Computed values

Calculations on orthorhombic SnO (tin(II) oxide) [Pmn2₁, #31] with rev-vdW-DF2 yield a harmonic mean of the directional hole effective masses of 0.884 mₑ.
With r2SCAN, we obtain for orthorhombic Tl₂K₂SeS [Pmc2₁, #26] (1/1 SL) a harmonic mean of the directional hole effective masses of 1.523 mₑ.
Calculations on monoclinic Ag₂ScAlO₄ [P2/m, #10] (3/3 SL) with AK13 yield a harmonic mean of the directional hole effective masses of 1.536 mₑ.
Calculations on hexagonal BaHOBr [P6₃mc, #186] with r2SCAN (remark: doubtful: two programs disagree under PBEsol) yield a harmonic mean of the directional hole effective masses of 1.997 mₑ.
Calculations on tetragonal MgGa₂Se₄ (magnesium gallium selenide) [P-42m, #111] with SCAN yield a harmonic mean of the directional hole effective masses of 0.832 mₑ.
With r2SCAN, we obtain for tetragonal MgZnC [P4/mmm, #123] (2/2 SL) a harmonic mean of the directional hole effective masses of 0.271 mₑ and a median optical transition energy E_med of 4.726 eV.
Calculations on monoclinic Sr₂CeZrN₄ [P2/m, #10] (1/1 SL) with HSE06 yield a harmonic mean of the directional hole effective masses of 0.500 mₑ.
With r2SCAN+D3(BJ), we obtain for HfTiS4 [P-3m1] (1 + 1 superlattice) a harmonic mean of the directional hole effective masses of 0.660 mₑ.
Calculations on monoclinic Na₄SiGeO₆ [Cm, #8] (1/1 SL) with r2SCAN+rVV10 yield a harmonic mean of the directional hole effective masses of 3.764 mₑ.
With r2SCAN, we obtain for CdZnS2 [R3m] a harmonic mean of the directional hole effective masses of 0.409 mₑ.
Calculations on orthorhombic Mg₃ZnSe₂Te₂ [Pmm2, #25] with r2SCAN (remark: doubtful) yield a harmonic mean of the directional hole effective masses of 0.447 mₑ.
Calculations on CdHgC2N4 [R-3m] (1 + 1 superlattice) with MS-PBEl (remark: doubtful) yield a harmonic mean of the directional hole effective masses of 0.663 mₑ.